Calculated properties

crystal	space group	functional	mass density [g/cc]	formation energy ΔE_cp relative to the most competing phases [meV/atom]	cohesive energy per atom [eV/atom]
AgSn3SbTe5	P3m1	r2SCAN+rVV10	6.44	28	3.08